[PET-OMat-S (machine-learned potential)] Mn3Sn (space group P63/mmc), -0.8% biaxial strain in the (0001) plane: energy difference ΔE with respect to the unstrained lattice = 1.129 meV/atom, mean in-plane normal stress in the tension-positive convention = -1.430 GPa
[MACE-MPA-0 (machine-learned potential)] hafnium molybdenum nitride (HfMo3N4) (space group P2/m, No. 10), biaxial ε∥ = -2%, (001) plane: energy difference ΔE with respect to the unstrained lattice = 16.38 meV/atom, mean in-plane normal stress in the tension-positive convention = -13.04 GPa
[PET-OMAD-S (machine-learned potential)] trigonal Te (space group P3121), -1.5% biaxial strain in the (10-10) plane: energy difference ΔE with respect to the unstrained lattice = 1.320 meV/atom, mean in-plane normal stress in the tension-positive convention = -0.347 GPa
[DFT-PBEsol] GeSi2 (space group Cm), +2% uniaxial strain along [010], other dimensions held: energy difference ΔE with respect to the unstrained lattice = 4.301 meV/atom, uniaxial stress (tension positive) = 3.252 GPa
[MACE-MPA-0 (machine-learned potential)] Ag2H2OSe (space group Pm), +1.5% shear strain between [010] and [100]: energy difference ΔE with respect to the unstrained lattice = 0.064 meV/atom, shear stress = 0.082 GPa
[SevenNet-0+D3(BJ) (machine-learned potential)] ordered AlAs0.5P0.5 (space group R3m, No. 160), biaxial ε∥ = +1.5%, (11-20) plane: energy difference ΔE with respect to the unstrained lattice = 4.255 meV/atom, mean in-plane normal stress in the tension-positive convention = 2.119 GPa
[MEAM (force field)] MnFe2Ni9 intermetallic (space group Cmmm, No. 65), biaxial ε∥ = -1.5%, (100) plane: energy difference ΔE with respect to the unstrained lattice = 5.339 meV/atom, mean in-plane normal stress in the tension-positive convention = -5.129 GPa
[PET-OMat-S+D3(BJ) (machine-learned potential)] HfSSe (space group R3m, No. 160), -2.4% uniaxial strain parallel to [1-100]: energy difference ΔE with respect to the unstrained lattice = 3.614 meV/atom, uniaxial stress (tension positive) = -2.134 GPa
[CHGNet 0.3.0 (machine-learned potential)] CuGaW2O8 (space group P2), -1.5% biaxial strain in the (100) plane: energy difference ΔE with respect to the unstrained lattice = 2.878 meV/atom, mean in-plane normal stress in the tension-positive convention = -2.782 GPa
[CHGNet 0.3.0 (machine-learned potential)] SiO2 (space group P6_322, No. 182), biaxial ε∥ = -1.5%, (11-20) plane: energy difference ΔE with respect to the unstrained lattice = 1.474 meV/atom, mean in-plane normal stress in the tension-positive convention = -0.841 GPa
[MACE-MPA-0+D3(BJ) (machine-learned potential)] ordered W0.25Mo0.75S2 (space group Imm2, No. 44), biaxial ε∥ = +2.4%, (010) plane: energy difference ΔE with respect to the unstrained lattice = 21.09 meV/atom, mean in-plane normal stress in the tension-positive convention = 7.442 GPa
[optB88-vdW] Hf2TiSiO8 (space group I-4m2, No. 119), ε = +2.4% along [110], all other strain components zero: energy difference ΔE with respect to the unstrained lattice = 5.645 meV/atom, uniaxial stress (tension positive) = 6.460 GPa
[CHGNet 0.3.0 (machine-learned potential)] Bi2AsSb3Se4Te5, atomically thin sheet, uniaxially strained by +2.4% along a shortest lattice vector, transverse dimensions unchanged: energy difference ΔE with respect to the unstrained lattice = -0.410 meV/atom, uniaxial membrane stress (negative in compression) = 0.144 N/m
[PET-OMat-S (machine-learned potential)] ordered Ga0.75Al0.25N (space group P3m1, No. 156), biaxial ε∥ = -0.5%, (10-10) plane: energy difference ΔE with respect to the unstrained lattice = 0.683 meV/atom, mean in-plane normal stress in the tension-positive convention = -1.921 GPa
[PET-OMat-S (machine-learned potential)] SrZrSi2 (space group Amm2), -0.5% biaxial strain in the (001) plane: energy difference ΔE with respect to the unstrained lattice = 0.644 meV/atom, mean in-plane normal stress in the tension-positive convention = -0.849 GPa
[PET-OMAD-S (machine-learned potential)] niobium tungsten telluride (NbWTe4), atomically thin sheet, -1.5% in-plane biaxial strain: energy difference ΔE with respect to the unstrained lattice = 3.982 meV/atom, mean in-plane 2D stress (positive = tensile) = -1.197 N/m